Compound; Symmetry; Functional; Remark; Bulk over shear modulus; Longitudinal sound speed [km/s]; Transverse sound speed [km/s]; Mean sound speed [km/s]; Debye temperature [K]; Minimum lattice thermal conductivity [W/(m K)]
In2ThBr6; C2/c; r²SCAN+rVV10; -; 2.28; 2.46; 1.29; 1.45; 136; 0.28
Pt3Th7; P63mc; r2SCAN; metallic, and in good metals electrons carry most of the heat; 3.01; 3.04; 1.46; 1.64; 160; 0.36